According to r²SCAN-D4/SMD//B3LYP-D4, the H3PO4-promoted aqueous-phase hydrolysis of the Si-O linkage in the SiF3-OSi(OH)2F cluster representing SiO2 (with 3 extra explicit water molecules and 1 M etchant, via an associative route) (remark: this method missed its lab check; the change with temperature is unreliable; rough, as its top isn't a saddle) has a common logarithm of the transition-state theory (TST) rate per bond per second in 1 molar etchant at 80 °C of 6.6 and a common logarithm of the transition-state theory (TST) rate per bond per second in 1 molar etchant at 160 °C of 5.6.
At the HSE06 + Boltzmann transport with a constant relaxation time level, ScIr3B4 (P63/m, hexagonal) (r2SCAN-optimized geometry) (remark: the same calculation in r2SCAN missed its lab check on Hall coefficients for a constant mean free path) shows an ordinary low-field Hall coefficient RH for B ∥ a at 295 K (negative for electrons) of 52.8 ×10⁻¹⁰ m³/C, an initial slope dρ_H/dB of the ordinary Hall resistivity at 295 K for B ∥ c (negative if electron-like) of 22.3 ×10⁻¹⁰ m³/C and an orientation-averaged normal Hall coefficient at 295 K (low field, negative for n-type conduction) of 42.6 ×10⁻¹⁰ m³/C.
According to r²SCAN+rVV10, the surface obtained from bare monoclinic ZrO2(-111) by removing 3.0 O per nm² and filling the vacated sites with S (periodic surface cell, 1.33 nm² in area) has a q_S from Bader charge analysis, averaged over added S with 3 Zr in the first coordination shell of -1.19 e and a d(S-Zr), mean for added S bonded to 3 Zr of 2.610 Å.
At the binary-encounter-Bethe (BEB) theory on Hartree-Fock orbitals with an ωB97M-V threshold level, gaseous BaS (name: barium monosulfide) (remark: not checked against measurements; too low, as an outer core shell is left out) shows a σ_max (total electron-impact ionization) of 14.8 Å² and an electron energy at the peak of the ionisation cross section of 36 eV.